Computed values

RPBE ΔSCF on r2SCAN+rVV10 geometries gives a surface Ti atom (bonded to 5 N, and to Br of the adsorbate; level with the adsorbate-free surface's top heavy atom) beside adsorbed atomic Br on clean TiN(100) slab (areal coverage of 0.86 per square nanometer) (remark: its lab check passed, but had no case like this; its calibration, in a metal, may not carry over) an EB(Ti 2p3/2) (EF = 0, calibrated to one experimental line) of 455.11 eV.